According to transition-state theory on r2SCAN+rVV10, the reaction O-[C3H9Si]* + MoCp2H2 → O-MoH(C5H5)2* + [C3H9Si]H (MoCp2H2 = bis(cyclopentadienyl)dihydridomolybdenum) at a full inhibitor layer of (dimethylamino)trimethylsilane (bound by SiMe3(NMe2) + H* → SiC3H9* + C2H7N; 2.8 per nm²) on amorphous SiO2 surface with an OH density of 4.1 nm⁻² (1.45 nm² slab cell, gas phase at 10 Pa) (remark: not checked against measurements; a spectator ligand has slipped on or left its metal; one patch of a glass that a learned potential made; the slab has a lower form; with estimated vibrations) has an Arrhenius activation energy of the reaction from the adsorbed state at 250 °C of 3.56 eV, a log10 of the frequency factor for reaction of the adsorbed molecule in s⁻¹ at 250 °C of 12.7, a base-10 logarithm of the unimolecular rate constant from the adsorbed state in s⁻¹ at 250 °C of -21.6, a log10 of the rate constant of the reverse reaction in s⁻¹ at 250 °C of -3.7 and a log10 of the probability of reaction per gas-surface collision at 250 °C of -34.0.